- hydrogen-terminated Si(110) surface with one H atom bonded to each topmost Si, reaction Si-H* + InMe3 → Si-InMe2* + CH4 (ligand exchange on a hydrogen-ended surface), lateral cell size 1.25 nm²: transition-state theory on RPBE//r2SCAN+rVV10 (remark: not checked against measurements) decadic logarithm of the rate of passage over the barrier (s⁻¹ per empty site) starting from gas at 1 Torr and 100 °C -22.1, decadic logarithm of the rate of passage over the barrier (s⁻¹ per empty site) starting from gas at 1 Torr and 200 °C -17.4, decadic logarithm of the rate of passage over the barrier (s⁻¹ per empty site) starting from gas at 1 Torr and 300 °C -14.3, decadic logarithm of the rate of passage over the barrier (s⁻¹ per empty site) starting from gas at 1 Torr and 400 °C -12.1
- reaction Ir(EtCp)(chd)* → Ir(chd)* + (EtCp)* on Ir(211), chd: 1,3-cyclohexadiene: RPBE//rev-vdW-DF2 (remark: an adsorbate's ring lies on the surface, and has nearly left its metal) energy barrier for the surface reaction from the adsorbed initial state 0.08 eV
- 4H-SiC, Rh_Si center, 4H polytype, charge 0, spin 1/2, on the hexagonal site of Si, about Cs symmetry, nucleus: Si with 4 C at 1.87 to 1.89 Å, 3.12 Å from the atom with the most spin, mean of 2 alike: PBEsol on HSE06 geometries (remark: the isotropic part lacks core polarization) ²⁹Si isotropic hyperfine coupling constant -21.9 MHz, b(²⁹Si) (A∥ = a + 2b) -1.30 MHz
- reaction 29/2 ZrSi2(s) + Zr(CH3O)(MeCp)2(CH3)(g) → 1/2 ZrO2(s) + 15 ZrSi(s) + 14 SiC(s) + 10 H2(g): rev-vdW-DF2 (remark: this method missed its lab check, putting depositions too far uphill) electronic contribution to the reaction energy -6.92 eV, free energy of reaction, ΔGr, at 200 °C and a partial pressure of 1 bar for each gas -12.70 eV, free energy of reaction, ΔGr, at 300 °C and a partial pressure of 1 bar for each gas -13.47 eV, free energy of reaction, ΔGr, at 400 °C and a partial pressure of 1 bar for each gas -14.23 eV